DFT results

r2SCAN+rVV10 run on Ag1 Cl6 K5 in #12 finished: effective hole mass mh parallel to [10−1] = 7.6 m0, effective hole mass mh parallel to [101] = 28 m0
r2SCAN+rVV10 run on Na1 S6 Sn2 U1 in #146 finished: theoretical band-gap energy = 0.57 eV
r2SCAN+rVV10 run on Ra1 S2 Zn1 in #63 finished: volume per atom = 25.6 Å³ per atom
DFT-r2SCAN run on Au1 Ca1 In1 in #62 finished: elastic shear modulus = 23.9 GPa, elastic modulus = 63.9 GPa, Poisson's ratio ν = 0.34, density = 8.15 g cm⁻³, bulk modulus = 63.9 GPa, AU = 0.73